fluorinated monoclinic ZrO2(-111), with 18.0 F per nm², reaction ZrH3* + F* + H2(g) → ZrH4* + HF(g) at a top Zr atom (originally bonded to 6 F; already out on the surface, 6.4 Å from its lattice site), in a rebuilt form of the surface, 1.33 nm² cell / ωB97M-V//r2SCAN+rVV10 (remark: not checked against measurements; includes a rearrangement of the surface; the surface has many rebuilt forms, and lower ones may exist; the surface is metastable, as it has a lower form) / reaction energy of the ligand's uptake: 1.98 eV